Calculated properties

Q: What does rev-vdW-DF2 give for AlH2(acac) adsorbed on Al-terminated RuAl(100) (acac: acetylacetonate)?
A: The max. Al-O bond length (adsorbate) is 1.92 Å, the max. C-O bond length (adsorbate) is 1.50 Å and the max. Al-H bond length (adsorbate) is 1.79 Å.